Calculated properties

## Sr2LaSbO6 (P21/c, monoclinic), neutral Sr vacancy defect (VSr), supercell of 40 atoms
DFT-PBEsol results
net spin magnetisation per cell: 2 Bohr magnetons
maximum atom-resolved spin moment: 0.160 Bohr magnetons

## Ga3Al2As4Sb (Cm, monoclinic), neutral Al vacancy defect (VAl) (site 1 of 2), supercell of 30 atoms
DFT-PBEsol results
remark: doubtful
net spin magnetisation per cell: 0.184 Bohr magnetons
maximum atom-resolved spin moment: 0.030 Bohr magnetons

## Mg2SiO4 (P-3m1, trigonal), Nb atom occupying a Si lattice site (NbSi), site fraction 1/6
PBEsol+SOC results
net spin magnetisation per cell: 0.999 Bohr magnetons
maximum atom-resolved spin moment: 0.709 Bohr magnetons
maximum magnitude of the site-projected orbital moment: 0.711 Bohr magnetons

## Ca2LaNbO6 (R3), Hf substituting for Nb, 1 in 4
rMS-RPBEl results
net spin magnetisation per cell: 0.999 Bohr magnetons
maximum atom-resolved spin moment: 0.152 Bohr magnetons

## Cu2Te2O5Cl2 (P-4, tetragonal), S atom occupying a Cl lattice site (SCl), 12.5% S-doped
DFT-PBEsol results
remark: not the ground state
net spin magnetisation per cell: 7 Bohr magnetons
maximum atom-resolved spin moment: 0.580 Bohr magnetons

## kaliochalcite (KH3Cu2S2O10), Li atom occupying a Cu lattice site (LiCu), site fraction 1/4
WC results
remark: doubtful: the moment doesn't fit the electron count, so bands are partly filled on this k-mesh
net spin magnetisation per cell: 3.613 Bohr magnetons
maximum atom-resolved spin moment: 0.737 Bohr magnetons

## C40 CrSi2, Zn atom occupying a Si lattice site (ZnSi), site fraction 1/18
BEEF-vdW results
remark: doubtful: the moment doesn't fit the electron count, so bands are partly filled on this k-mesh
net spin magnetisation per cell: 1.19 Bohr magnetons
maximum atom-resolved spin moment: 0.239 Bohr magnetons

## HfSnS4, P substituting for S (next to 1 Hf and 2 Sn) in a sheet, 6.25% P
TASK results
net spin magnetisation per cell: 1 Bohr magnetons
maximum atom-resolved spin moment: 0.387 Bohr magnetons

## BaBi2Al2O7 (R32, rhombohedral), Sn atom occupying a Bi lattice site (SnBi), site fraction 1/8
r2SCAN+D3(BJ)-ATM results
net spin magnetisation per cell: 1 Bohr magnetons
maximum atom-resolved spin moment: 0.115 Bohr magnetons

## Rb2Sb2SSe3 (P1), I substituting for Se (site 1 of 3), 1 in 12
MS-B86bl results
net spin magnetisation per cell: 1.003 Bohr magnetons
maximum atom-resolved spin moment: 0.292 Bohr magnetons

## ZnO (F-43m, cubic), Pt atom occupying a Zn lattice site (PtZn), site fraction 1/16
r2SCAN+rVV10 results
remark: doubtful
net spin magnetisation per cell: 2.031 Bohr magnetons

## Ba3InSe4Cl (I4/mcm, tetragonal), neutral Ba vacancy defect (VBa) (9-fold site), supercell of 36 atoms
DFT-PBEsol results
remark: doubtful: the moment doesn't fit the electron count, so bands are partly filled on this k-mesh
net spin magnetisation per cell: 1.145 Bohr magnetons
maximum atom-resolved spin moment: 0.090 Bohr magnetons

## NaY2AgSe4 (P2/m), neutral Ag-on-Se antisite (next to 1 Ag, 2 Na and 3 Y), 32-atom cell
DFT-PBEsol results
remark: doubtful: the moment doesn't fit the electron count, so bands are partly filled on this k-mesh
net spin magnetisation per cell: 0.555 Bohr magnetons
maximum atom-resolved spin moment: 0.059 Bohr magnetons

## Ca4N2ClI (R-3m, rhombohedral), C atom occupying a N lattice site (CN), site fraction 1/8
DFT-PBEsol results
net spin magnetisation per cell: 1 Bohr magnetons
maximum atom-resolved spin moment: 0.604 Bohr magnetons

## BaBS3 (P1, triclinic), Y atom occupying a Ba lattice site (YBa) (10-fold site), site fraction 1/6
DFT (r2SCAN) results
net spin magnetisation per cell: 1 Bohr magnetons
maximum atom-resolved spin moment: 0.121 Bohr magnetons

## InAl5P3Sb3 (P3m1, trigonal), Cd atom occupying an In lattice site (CdIn), site fraction 1/4
mBEEF results
remark: doubtful: the moment doesn't fit the electron count, so bands are partly filled on this k-mesh
net spin magnetisation per cell: 0.556 Bohr magnetons
maximum atom-resolved spin moment: 0.068 Bohr magnetons

## inverse spinel Co2TiO4 (Imma, orthorhombic), Ta atom occupying a Ti lattice site (TaTi), site fraction 1/4
BLYP results
remark: not the ground state
net spin magnetisation per cell: 23 Bohr magnetons
maximum atom-resolved spin moment: 2.494 Bohr magnetons

## BiSeO (I4/mmm, tetragonal), P atom occupying a Se lattice site (PSe), site fraction 1/10
DFT (r2SCAN) results
net spin magnetisation per cell: 1 Bohr magnetons
maximum atom-resolved spin moment: 0.183 Bohr magnetons

## Mg3Ga2Si3N8 (P-4, tetragonal), neutral Ga vacancy defect (VGa) (site 1 of 2), supercell of 32 atoms
DFT (r2SCAN) results
net spin magnetisation per cell: 3 Bohr magnetons
maximum atom-resolved spin moment: 0.495 Bohr magnetons

## PbTiO3 (P21/m, monoclinic), Sb atom occupying a Pb lattice site (SbPb), site fraction 1/6
DFT-PBEsol results
remark: doubtful: the moment doesn't fit the electron count, so bands are partly filled on this k-mesh
net spin magnetisation per cell: 0.710 Bohr magnetons
maximum atom-resolved spin moment: 0.116 Bohr magnetons

## lithium niobate-type ZnGeO3, Co atom occupying a Zn lattice site (CoZn), site fraction 1/8
DFT-PBEsol results
net spin magnetisation per cell: 3.074 Bohr magnetons
maximum atom-resolved spin moment: 2.515 Bohr magnetons

## Si (C2/m, monoclinic), substitutional Al impurity (AlSi) (site 1 of 4), 2.08% Al-doped
DD-r2SCANH results
remark: doubtful
net spin magnetisation per cell: 1 Bohr magnetons

## Engel's salt (KMgH9C2O10), neutral interstitial O (O_{i}), supercell of 46 atoms
DFT-PBEsol results
net spin magnetisation per cell: 2 Bohr magnetons
maximum atom-resolved spin moment: 1.538 Bohr magnetons

## In3Ga2Al2P7 (R3m), neutral Ga vacancy (site 1 of 2), 42-atom cell
DFT (r2SCAN) results
remark: doubtful: the moment doesn't fit the electron count, so bands are partly filled on this k-mesh
net spin magnetisation per cell: 0.556 Bohr magnetons
maximum atom-resolved spin moment: 0.054 Bohr magnetons

## Be2Cd2Zn3S7 (Cm, monoclinic), In atom occupying a Cd lattice site (InCd) (site 2 of 2), site fraction 1/6
vdW-DF2 results
remark: doubtful: the moment doesn't fit the electron count, so bands are partly filled on this k-mesh
net spin magnetisation per cell: 0.891 Bohr magnetons
maximum atom-resolved spin moment: 0.223 Bohr magnetons

## Ba2SeH2 (P-3m1, trigonal), neutral H vacancy defect (VH), supercell of 30 atoms
DFT (r2SCAN) results
net spin magnetisation per cell: 1 Bohr magnetons
maximum atom-resolved spin moment: 0.040 Bohr magnetons

## WAlO4 (C2/m), Re substituting for Al, 1 in 8
DFT (r2SCAN) results
remark: doubtful
net spin magnetisation per cell: 2.082 Bohr magnetons
maximum atom-resolved spin moment: 1.578 Bohr magnetons

## Ca2BiSbO6 (R3, rhombohedral), Pb atom occupying a Bi lattice site (PbBi), site fraction 1/4
DFT-PBEsol results
net spin magnetisation per cell: 1 Bohr magnetons
maximum atom-resolved spin moment: 0.156 Bohr magnetons

## RbLiCrO4 (P31c, trigonal), F atom occupying an O lattice site (FO) (5-fold site), 4.17% F-doped
DFT-PBEsol results
net spin magnetisation per cell: 1 Bohr magnetons
maximum atom-resolved spin moment: 0.711 Bohr magnetons

## In3Al3PAs5 (R3, rhombohedral), Sn atom occupying an Al lattice site (SnAl) (site 3 of 3), site fraction 1/6
r2SCAN+rVV10 results
remark: doubtful
net spin magnetisation per cell: 0.250 Bohr magnetons
maximum atom-resolved spin moment: 0.041 Bohr magnetons

## K2CdAsH (P21/m, monoclinic), Ga atom occupying a Cd lattice site (GaCd), site fraction 1/8
DFT (r2SCAN) results
remark: doubtful
net spin magnetisation per cell: 0.169 Bohr magnetons
maximum atom-resolved spin moment: 0.007 Bohr magnetons

## ZnTiF6 (P-31c), neutral Zn vacancy, 48-atom cell
DFT (r2SCAN) results
net spin magnetisation per cell: 2 Bohr magnetons
maximum atom-resolved spin moment: 0.150 Bohr magnetons